Crystal & Space group & Case & Method & Remark & Result \\
\hline
gas-phase dissociative electron attachment e⁻ + SiMe2Cl2 → SiMe2Cl⁻ + Cl & - & - & PBE0-D3(BJ)//ωB97X-D3(BJ) & not checked against measurements & 0 K thermochemical threshold energy 3.46 eV \\
[1$\bar{2}$10](20$\bar{2}$1) STGB of hcp Zr & - & - & r²SCAN & r2SCAN puts another bulk phase lower & distance from the centre of the largest interstitial void to the nearest atomic nucleus 2.25 Å \\
gas-phase reaction Sc(Me-amd)Cp2 → Sc(CH3NC(CH3)NCH2)Cp2 + H & - & Me-amd: N,N'-dimethylacetamidinate & r2SCAN-D4//PBE0-D3(BJ) & not checked against measurements & Δ$_{r}$H(298 K) 334.9 kJ/mol \\
hydrogen interstitial (H_i) in amorphous In-Zn oxide with In:Zn = 1:3 & - & sample average & HSE & a learned potential made the glass; not checked against measurements; the RPA puts such levels lower in energy; some of its traps are shallow in r2SCAN, and may ionise in a larger cell & (+1/-1) charge transition level below the conduction band minimum, between the most stable site of each charge state -0.96 eV \\
α-cristobalite SiO2(101) with 4.9 OCH3 per nm² & - & band of the rock of CH3 bonded to O (16 modes per cell), 1.6 nm² cell & rev-vdW-DF2 & not checked against measurements & out-of-plane IR intensity per cell 270 km/mol \\
aqueous-phase ligand exchange between [As(OH)$_{3}$] and H$_{3}$PO$_{4}$ yielding [As(H$_{2}$PO$_{4}$)(OH)$_{2}$] + H$_{2}$O & - & ligand, in any protonation state: phosphate & ωB97M-V/C-PCM//B3LYP-D4 with no outer waters & not checked against measurements, and ωB97M-V/SMD's mean absolute error on binding constants is 8.1 log units & log10(K$_{eq}$) at T = 25 °C -1.3 \\
splitting of CNC(CH3)(O)NC* into co-products CH3C(O)NC* and CN* on the (111) face of rhodium & - & - & harmonic transition-state theory on r2SCAN+rVV10//rev-vdW-DF2 & the same calculation in rev-vdW-DF2 missed its lab check on barriers; the slab's lower magnetic state isn't used & log₁₀ of the forward rate constant k$_{f}$ (s⁻¹) at 200 °C 12.8; log₁₀ of the forward rate constant k$_{f}$ (s⁻¹) at 300 °C 12.8; log₁₀ of the forward rate constant k$_{f}$ (s⁻¹) at 400 °C 12.9; log10 of the reverse rate coefficient in s⁻¹ per surface site at 300 °C, for unit coverages of the reacting species 2.7 \\
amorphous 1:2:1 indium-gallium-zinc oxide & - & O atom (bonded to 1 Ga and 3 Zn; 3.53 Å from the defect) at an O vacancy holding one H (charge -1; as H on metal; the missing O was bonded to 3 Ga; nearest metals Ga at 1.4 Å, Zn at 2.0 Å, Ga at 2.3 Å, Zn at 3.0 Å and Ga at 3.2 Å) & r²SCAN & such values missed their lab check; a learned potential made the glass; metals trap two of the electrons, and in HSE06 such forms are almost never as stable as charge +1 & ¹⁷O NMR quadrupolar coupling parameter C_Q -2.18 MHz; EFG asymmetry parameter η 0.42 \\
amorphous indium-zinc oxide (1:2 In:Zn) & - & Zn atom (bonded to 4 O; 2.40 Å from the defect) at interstitial H (charge -1; as a hydroxyl; nearest metals Zn at 2.4 Å, In at 2.4 Å, In at 2.8 Å, Zn at 3.0 Å and In at 3.0 Å) & r²SCAN & not checked against measurements; a learned potential made the glass; it may ionize in a larger cell; metals trap two of the electrons, and in HSE06 such forms are almost never as stable as charge +1; without the cell's charged background, about 0.2 eV higher per unit of positive charge; with the core hole its sign may differ & ΔE$_{B}$(Zn 1s, initial state) with respect to the pristine-film Zn average -0.03 eV; change in the atom's initial-state Zn 1s binding energy on introducing the defect -0.08 eV \\
F-atom loss on electron ionization of gaseous TaF(OH) (products: Ta(OH)⁺ + F + 2 e⁻) & - & - & r2SCAN-D4//ωB97X-D3(BJ) & not checked against measurements; a ground state's spin is unsure & 0 K thermochemical threshold energy 13.63 eV \\
gas-phase oxidative addition of H$_{2}$O to Co(CH$_{2}$CHCH$_{2}$)(CO)$_{2}$ to form CoH(CH$_{2}$CHCH$_{2}$)(OH)(CO)$_{2}$ & - & - & ωB97X-D3(BJ) & a species has a lower, rearranged form & 298 K reaction entropy at 1 bar -155.2 J/(mol K); ΔZPVE from reactants to products 4.8 kJ/mol \\
amorphous TiO2 with 4.1 OH per nm² & - & reaction O-H* + Mo(NMe2)4 → O-Mo(NMe2)3* + HNMe2 (Mo(NMe2)4 = tetrakis(dimethylamido)molybdenum), 1.46 nm² cell & r2SCAN+rVV10 & this method missed its lab check on barriers; a lower path may exist; one patch of a glass that a learned potential made & ΔE$_{TS}$ (vs. separated reactants) -1.84 eV \\
a-Al$_{2}$O$_{3}$/bixbyite In$_{2}$O$_{3}$(001) & - & In atom (bonded to 6 O at 2.12 to 2.24 Å; 5.9 Å into the bixbyite In2O3 from the interface) in a stack & HSE & one small model of the interface & indium partial atomic charge (IAO scheme, ground state) 1.22 e \\
clean ruthenium (0001) surface & - & reaction Ru(EtCp)2 → C14H17Ru* + H* (by C-H scission; Ru(EtCp)2 = bis(ethylcyclopentadienyl)ruthenium) at a full inhibitor layer of pivalic acid (bound by tBuCOOH → C5H9O2* + ½ H2; 3.8 per nm²), less one molecule per cell,, slab cell with a surface area of 1.57 nm² & optB88-vdW//r2SCAN+rVV10 & not checked against measurements; the inhibitors move aside, over an unknown barrier & energy of the adsorbed products relative to the separated reactants -0.29 eV \\
ligand-loss step on Al/Sc-terminated Al$_{3}$Sc(111) (Sc(CH$_{3}$C(CH$_{2}$)CH$_{3}$)I2* → ScI$_{2}$* + CH$_{3}$C(CH$_{2}$)CH$_{3}$*) & - & - & harmonic transition-state theory on rev-vdW-DF2 & this method missed its lab check on barriers & log₁₀ of the forward rate constant k$_{f}$ (s⁻¹) at 200 °C 4.5; log₁₀ of the forward rate constant k$_{f}$ (s⁻¹) at 300 °C 5.7; log₁₀ of the forward rate constant k$_{f}$ (s⁻¹) at 400 °C 6.5; log10 of the reverse rate coefficient in s⁻¹ per surface site at 300 °C, for unit coverages of the reacting species 9.0 \\
h-BN-like ZnO with 50% Mg substitution on the cation sublattice, layers constrained to be planar & - & pinned to the wurtzite polymorph's (0001) surface mesh, biaxial in-plane strain of +1%, cation disorder from a single Zn$_{24}$Mg$_{24}$O$_{48}$ SQS & HSE06 on r2SCAN+rVV10 geometries & not checked against measurements & valence band maximum relative to that of the wurtzite film, aligned at the anions 0.25 eV; bottom of the conduction band relative to that in the wurtzite film after aligning at the anion sites 0.56 eV \\
CH$_{3}$CH$_{2}$CHC* → CH$_{3}$CHCHC* + H* on Al/Rh-terminated RhAl(110) & - & - & r2SCAN+rVV10//rev-vdW-DF2 & the same calculation in rev-vdW-DF2 missed its lab check & activation barrier relative to the adsorbed reactant 0.85 eV \\
a Si dangling bond (backed by three O) with As in place of the Si near the interface of SiO2 on the polar faces of 4H-SiC & - & 4.6 Å into the amorphous SiO2 from interface 1, the Si face, (0001), of 4H-SiC against SiO2 & r²SCAN & one site in one model; shallow levels aren't counted & stable charge state across the 4H-SiC band gap 0.00 e \\
α-quartz GeO$_{2}$ & P3$_{1}$21 & vacancy–H defect pair (V$_{\mathrm{O}}$–H$_{\mathrm{i}}$), net charge +1 e & r²SCAN & such values missed their lab check & initial-state O 1s core-level shift ΔE$_{B}$ with respect to the perfect crystal for the atom at 3.7 Å from the defect centre 0.78 eV; initial-state Ge 2p core-level shift ΔE$_{B}$ with respect to the perfect crystal for the atom at 3.8 Å from the defect centre 0.67 eV; initial-state O 1s core-level shift ΔE$_{B}$ with respect to the perfect crystal for the atom at 3.9 Å from the defect centre 0.65 eV; initial-state O 1s core-level shift ΔE$_{B}$ with respect to the perfect crystal for the atom at 4.2 Å from the defect centre 0.59 eV; initial-state O 1s core-level shift ΔE$_{B}$ with respect to the perfect crystal for the atom at 4.4 Å from the defect centre 0.76 eV \\
clean tungsten (110) surface & - & reaction Ru(EtCp)2 → Ru(EtCp)* + EtCp* (Ru(EtCp)2 = bis(ethylcyclopentadienyl)ruthenium) at a full inhibitor layer of butylphosphonic acid (bound by BuPO3H2 → PC4H10O3* + ½ H2; 5.4 per nm²), 1.48 nm² periodic slab, gas held at 10 Pa & transition-state theory on r2SCAN+rVV10 & not checked against measurements; a surface atom is drawn up, over an unknown barrier; from a constrained structure, not a true saddle; its electronic state is in doubt; with estimated vibrations & log10(ν / s⁻¹) of the reaction out of the adsorbed state at 250 °C 12.6; decadic logarithm of the rate coefficient in s⁻¹ for reaction out of the adsorbed state at 250 °C -80.0 \\
a shorted capacitor of wurtzite Al0.67Sc0.33N (0001) between Pt(111) electrodes & - & 8 cation planes thick, ordered alloy with zigzag chains of the rarer cation, fcc Pt strained to fit the film, abrupt single-domain model, with 1/3 H added for each outermost cation at its top interface, polarized away from the top interface, planes counted from the interface that the polarization points away from & r2SCAN+rVV10 & not checked against measurements & out-of-plane polar displacement of cations relative to anions in cation layer 1 0.41 Å; out-of-plane polar displacement of cations relative to anions in cation layer 2 0.51 Å; out-of-plane polar displacement of cations relative to anions in cation layer 3 0.52 Å; out-of-plane polar displacement of cations relative to anions in cation layer 4 0.51 Å; out-of-plane polar displacement of cations relative to anions in cation layer 5 0.51 Å; out-of-plane polar displacement of cations relative to anions in cation layer 6 0.51 Å \\
amorphous Al$_{2}$O$_{3}$ (7.2 OH/nm²) & - & etch step *Al + *OH + HF(g) + H2O(g) → *Al-F + H2O(g) + H2O(g) (HF turning OH into H2O, with H2O as the proton's relay), A = 1.11 nm² per surface cell & RPBE//r2SCAN+rVV10 & not checked against measurements; one patch of a glass that a learned potential made; the surface is metastable, as it has a lower form & co-adsorption energy of both molecules before reaction (negative if bound) -0.73 eV; energy of the separated products relative to the separated reactants -0.57 eV; ΔE (separated reactants → separated products, best site) -0.76 eV; energy change from the separated reactants to the products as adsorbed, desorption not included -0.64 eV \\
Br atom loss from gaseous LaOBr to form LaO & - & - & PBE0-D3(BJ)//ωB97X-D3(BJ) & not checked against measurements & BDE(0 K) 4.30 eV \\
isolated system of one neutral helium atom and one neutral zirconium atom & - & ΔE = E$_{pair}$ − ΣE_atom, lowest electronic state identified & scalar-relativistic r2SCAN & not checked against measurements & interaction potential at an internuclear distance of 0.07 Å 9537.2 eV; interaction potential at an internuclear distance of 0.1 Å 5579.9 eV; interaction potential at an internuclear distance of 0.125 Å 3870.4 eV; interaction potential at an internuclear distance of 0.15 Å 2805.6 eV; interaction potential at an internuclear distance of 0.2 Å 1626.7 eV; interaction potential at an internuclear distance of 0.25 Å 1047.3 eV \\